Simulation summary

zinc-blende ZnTe, antimony substitutional on zinc; HSE06; nearest-neighbor Sb-Te distance (charge state +2) 2.82 Å; Sb displacement from the ideal lattice site, charge state +2 0.03 Å; nearest-neighbor Sb-Te distance (charge state +1) 2.86 Å; Sb displacement from the ideal lattice site, charge state +1 0.28 Å; nearest-neighbor Sb-Te distance (charge state 0) 2.82 Å; Sb displacement from the ideal lattice site, charge state 0 1.11 Å
alpha-MoTe2, antimony substitutional on molybdenum; r2SCAN+rVV10; nearest-neighbor Sb-Te distance (charge state +1) 2.80 Å; Sb displacement from the ideal lattice site, charge state +1 0.80 Å; nearest-neighbor Sb-Te distance (charge state 0) 2.79 Å; Sb displacement from the ideal lattice site, charge state 0 0.77 Å; nearest-neighbor Sb-Te distance (charge state -2) 2.86 Å; Sb displacement from the ideal lattice site, charge state -2 0.42 Å
Te-I, antimony substitutional; DD-RSH-CAM; nearest-neighbor Sb-Te distance (charge state -1) 2.86 Å; Sb displacement from the ideal lattice site, charge state -1 0.15 Å